Computed values

Σ53 (6-41)[11-2] symmetric tilt grain boundary in fcc Al | PBEsol + Landauer transport (remark: the same calculation in r2SCAN missed its lab check) | RA: 0.331 fΩ m² | electron reflection coefficient R (mean): 32.8 % | Landauer conductance per unit cross-sectional area: 0.9905 ×10¹⁵ S/m²
nitrided GeO2 film on the Ge(001) substrate, O atom (bonded to 2 Ge at 1.75 to 1.76 Å with an angle of 120°; 5.0 Å into the amorphous GeO2 from the interface) in a stack | PBEsol ΔSCF on HSE06 geometries (remark: atoms' shifts narrowly missed their lab check; one small model of the interface) | ΔE_B(O 1s) referenced to the average line position inside the a-GeO2 layer: -0.13 eV | initial-state O 1s CLS (vs. a-GeO2 interior average): -0.10 eV | final-state contribution to the O 1s core-level shift relative to the mean line inside the amorphous GeO2: -0.03 eV
amorphous InGaZnO4 (a-InGaZnO4), Zn atom (bonded to 3 O; to 4 O without the defect; 2.56 Å from the defect) at an O vacancy (charge 0; the missing O was bonded to 2 In and 1 Zn; nearest metals In at 1.7 Å, In at 2.0 Å, Zn at 2.6 Å, Ga at 3.4 Å and Ga at 3.7 Å) | DFT-r2SCAN (remark: such values missed their lab check; a learned potential made the glass) | ⁶⁷Zn quadrupolar coupling constant C_Q: 51.5 MHz | EFG tensor asymmetry: 0.33
the reaction TiCpCl3* + SiH3* → TiCpCl2* + SiH3Cl* on Si-terminated C54-TiSi2(111) | harmonic transition-state theory on optB88-vdW//rev-vdW-DF2 (remark: the same calculation in rev-vdW-DF2 missed its lab check on barriers; a pose with a barely broken bond is lower; only an estimate, as no saddle converged) | log10 of the site-normalized backward rate constant in s⁻¹ at unit coverages, 300 °C: 6.9